Calculated properties

Task: estimate the HSE06 result for a silicon dangling bond back-bonded to three nitrogen atoms near the interface of Si3N4 on polar Al0.25Ga0.75N faces (1.0 Å into the amorphous Si3N4 from interface 2, the N face, (000-1), of Al0.25Ga0.75N against Si3N4) (remark: one site in one model; this method missed its lab check).
Answer: isotropic Si-29 hyperfine coupling of the atom with the most spin (charge state 0) -945.3 MHz

Q: What does HSE06 give for the Si3≡Si• center with its central Si replaced by N near the interface between HfO2 and Si(001) (0.7 Å into the Si from interface 2, the lower (001) face of Si against HfO2) (remark: one site in one model; its depth differs with its charge; this method missed its lab check)?
A: The isotropic Si-29 hyperfine coupling of the atom with the most spin (charge state -1) is -230.0 MHz.

Task: estimate the HSE06 result for interstitial Si atom in the vicinity of the SiO2/Si3N4 interface (6.6 Å into the amorphous Si3N4 from interface 2, bonded to 4 N at charge +4, bonded to 1 H + 2 N + 1 Si at charge -2) (remark: one site in one model; the defect moves or rebonds away from this site; this method missed its lab check).
Answer: isotropic Si-29 hyperfine coupling of the atom with the most spin (charge state +1) -723.6 MHz

Task: estimate the HSE06 result for V_O + H near the interface of a-SiO2 on a-InGaZnO4 (5.6 Å into the amorphous SiO2 from interface 1) (remark: one site in one model; the passivant doesn't stay bonded at the defect; its depth differs with its charge; this method missed its lab check).
Answer: isotropic Si-29 hyperfine coupling of the atom with the most spin (charge state +2) -1203.9 MHz